First-principles data

Crystal, Space group, Method, Result
lead dysprosium telluride PbDy2Te4, Pnma, "the study of doping limits (r2SCAN+rVV10, against HSE06's band edges)", p-type doping limit relative to the valence band maximum 0.16 eV; depth of the n-type pinning level below the bottom of the conduction band 0.38 eV
Al2GeMgN4, Pmn21, "the study of doping limits (r2SCAN, against HSE06's band edges)", p-type doping limit relative to the valence band maximum 1.81 eV; depth of the n-type pinning level below the bottom of the conduction band 1.97 eV; minimum of the electron and hole doping limits 1.81 eV